In experiments on unstrained BiNbO4 (phase not stated), the density is 7.297 g/cm³ (from XRD lattice parameters). HSE06 predicts that BiNbO4 (No. 36) (under biaxial strain of +1.5% in the (001) plane) has a cell parameter a of 3.951 angstrom, a lattice constant b of 15.38 angstrom, a unit-cell parameter c of 5.598 angstrom, a volumetric mass density of 7.145 g/cm3, an average nearest-neighbor distance of 2.006 angstrom and a shortest O–neighbor distance in the first coordination shell of 1.836 angstrom. MACE-MPA-0+D3(BJ) (machine-learned potential) predicts that Ga4SeS3 (No. 12) (C2/m ordering, 50% unlike pairs) has a volume per atom of 22.8 Å^3/atom. PBEsol gives Y2ScInN4 (No. 12) a Debye characteristic temperature from elastic data of 585.5 K. HSE06 gives TiPtGeSi (No. 31) a N(E) within ~0.2 eV of EF of 0.319 states/eV per atom. r²SCAN predicts that RhCo3Al4 (No. 123) has a N(E) within ~0.2 eV of EF of 0.434 states/eV per atom. SevenNet-0 (machine-learned potential) predicts that PbSnZnSe3 (P21/m) has a bulk modulus of 21 GPa. r²SCAN predicts that TiTaNbN3 (No. 156) (at 3 GPa) has a cell parameter a of 3.044 angstrom, a unit-cell parameter c of 7.651 angstrom, a volumetric mass density of 9.837 g/cm3, an average nearest-neighbor distance of 2.150 angstrom, a shortest N–neighbor distance in the first coordination shell of 2.109 angstrom and a longest N–neighbour distance in the first coordination sphere of 2.235 angstrom. r2SCAN+D3(BJ) gives HfZr2SnTe8 (No. 10) an E_form of -0.80 eV atom⁻¹. rVV10 gives C4H8N10O8 (No. 2) (remark: doubtful) a hole effective mass (harmonic mean over directions) of 5.135 m₀. r²SCAN predicts that Pt5Zn3 (No. 65) has a cell parameter a of 7.388 angstrom, a lattice constant b of 7.945 angstrom, a unit-cell parameter c of 3.972 angstrom, a volumetric mass density of 16.69 g/cm3, an average nearest-neighbor distance of 2.669 angstrom and a shortest Pt–neighbor distance in the first coordination shell of 2.601 angstrom. MACE-MPA-0 (machine-learned potential) predicts that Sc3ZrAu2 (No. 123) has a bulk modulus of 76 GPa. LDA predicts that AgNCO (No. 11) (at 4.5 GPa) has a calculated smallest direct gap of 3.071 eV. LDA gives CrRh5 (No. 123) (-1.2% [100] uniaxial strain) a calculated bandgap of 0.00 eV. r²SCAN predicts that Y2TiMoCSi2 (No. 8) (Cm ordering, 100% unlike pairs) has a volume per atom of 17.9 Å^3/atom. HSE06 gives In2AlGa5P6As2 (No. 6) (keeping the In2AlGa5P6Sb2 lattice) a calculated smallest direct gap of 1.337 eV. HSE06 predicts that InGaNSb (No. 156) (at 12 GPa) has a calculated bandgap of 0.00 eV. r²SCAN predicts that Sc3Au2Ga4 (No. 12) has a cell parameter a of 10.12 angstrom, a lattice constant b of 4.374 angstrom, a unit-cell parameter c of 8.159 angstrom, a volumetric mass density of 8.202 g/cm3, an average nearest-neighbor distance of 2.654 angstrom and a β (conventional cell) of 115.1 °. rSCAN predicts that TiW2TaC4 (P2/m) has a N(E) within ~0.2 eV of EF of 0.341 states/eV per atom. r²SCAN predicts that Ti4CrMoFe2 (No. 123) (remark: doubtful: the cells may be in different spin or electronic states, so their differences needn't come from the stated change) has a bulk modulus of 188 GPa. PET-OMat-S (machine-learned potential) gives Ni3AgSn3 (Cm) a shear modulus (VRH average) of 30.44 GPa, an E_Hill of 82.67 GPa, a νH of 0.358, a longitudinal acoustic velocity (polycrystalline average) of 3.995 km/s, a shear sound speed (polycrystalline) of 1.880 km/s and a Debye characteristic temperature from elastic data of 242.0 K. r²SCAN gives TiAu4 (No. 87) (+1% [100] uniaxial strain) a volume per atom of 17.0 Å^3/atom. LDA gives Bi2CN2O2 (No. 164) a hole effective mass (harmonic mean over directions) of 0.952 m₀, a shear modulus (VRH average) of 26.60 GPa, an E_Hill of 73.98 GPa, a c11 of 148.8 GPa and a c12 of 84.45 GPa. HSE06 predicts that SrZrN2 (No. 122) has a cell parameter a of 5.792 angstrom, a unit-cell parameter c of 8.504 angstrom, a volumetric mass density of 4.817 g/cm3, an average nearest-neighbor distance of 2.201 angstrom, a shortest Sr–neighbor distance in the first coordination shell of 2.586 angstrom and a longest Sr–neighbour distance in the first coordination sphere of 2.586 angstrom. PBEsol predicts that SrAl2SnO6 (No. 155) has a calculated bandgap of 0.76 eV.